First-principles data

Task: estimate the PBEsol result for Nb8RuIr3Co12 in #166 (remark: doubtful: the cell and its end members may not have kept one structure).
Answer: energy of mixing from Nb2IrCo3 and Nb2RuCo3 in the R-3m structure 0.693 meV/atom

Task: estimate the SevenNet-l3i5 (machine-learned potential) result for Nb4RuIrCo6 in #10.
Answer: energy of mixing from Nb2IrCo3 and Nb2RuCo3 in the R-3m structure -0.648 meV/atom